Simulation summary

Within r²SCAN + Boltzmann transport with a constant relaxation time, ZrB12 (zirconium boride) [Fm-3m] (geometry optimized at the r²SCAN level) (remark: this method missed its lab check on Hall coefficients for a constant mean free path) is found to have a low-field ordinary Hall constant at 295 K (positive if hole-like) of -2.43 ×10⁻¹⁰ m³/C.
Within r²SCAN+rVV10, perovskite SrTiO3 with 2 Y substituting for Sr and 1 Sr vacancy per 4 formula units (lowest-energy ordering sampled, stress-free Pm structure) (remark: not checked against measurements) is found to have a maximum O displacement from the ideal position of 0.56 angstrom.
Within r²SCAN+SOC, SrPdIn4 [Cmcm] (r2SCAN structure, axes a < c < b) is found to have a specific Sharvin conductance, (001) plane of 0.399 ×10¹⁵ S/m², a specific Sharvin conductance, (100) plane of 0.516 ×10¹⁵ S/m², a specific Sharvin conductance, (010) plane of 0.363 ×10¹⁵ S/m², a specific Sharvin conductance, (110) plane of 0.510 ×10¹⁵ S/m², a specific Sharvin conductance, (101) plane of 0.483 ×10¹⁵ S/m² and a specific Sharvin conductance, (011) plane of 0.406 ×10¹⁵ S/m².
Within PBEsol + Boltzmann transport, HfNi2Si2 (hafnium nickel silicide) [I4/mmm] (remark: the same calculation in r2SCAN missed its lab check) is found to have an electrical resistivity due to phonon scattering at 373 K, current along a of 19.6 μΩ·cm, a ρ_c(373 K), phonon-limited of 10.9 μΩ·cm and an orientationally averaged phonon-limited resistivity at 373 K of 15.5 μΩ·cm.